Calculated properties

In$_4$AtBr$_3$ [Cmmm] / r2SCAN+rVV10 / distance to the next valence band 0.11 eV
Li$_2$CeHgSe$_4$ [P2/m] / r2SCAN / distance to the next valence band 0.56 eV